Simulation summary

| compound | symmetry | system | method | remark | result |
|---|---|---|---|---|---|
| scheelite-type CaSeO4 | - | in the CaMoO4 lattice | PET-OMAD-S+D3(BJ) (machine-learned potential) | without LO-TO splitting | highest zone-center phonon frequency 824 cm⁻¹ |
| Nb5S8 | - | nanosheet, +3.2% equibiaxial in-plane strain | RPBE | - | work function 5.86 eV |
| TiVMo2N4 | P-6m2 | - | PBEsol | - | lattice constant a 2.818 Å; lattice constant c 21.89 Å; density 7.650 g/cm³; mean distance to the nearest neighbour 2.112 Å; shortest distance from Ti to its first shell of neighbours 2.152 Å; longest distance from Ti to its first shell of neighbours 2.154 Å |
| BaPbRu2O6 | I-42m | - | LAK | - | net magnetic moment 0.40 μB per atom |
| Cd5HgS2Se4 | P3m1 | - | Stillinger-Weber (force field) | - | volume 26.8 Å³ per atom |
| Au3AgSb | P2/m | - | PET-OMat-S (machine-learned potential) | - | lowest optical phonon at the zone centre (negative if imaginary) 16.04 cm⁻¹ |
| AlBP2 | P-6m2 | - | HSEsol | - | theoretical smallest direct gap 0.600 eV |
| SnGeSSe | Pmc21 | +1.5% uniaxial strain along [001] | rev-vdW-DF2 | - | longest distance from Sn to its first shell of neighbours 2.856 Å; mean transverse strain -0.259 % |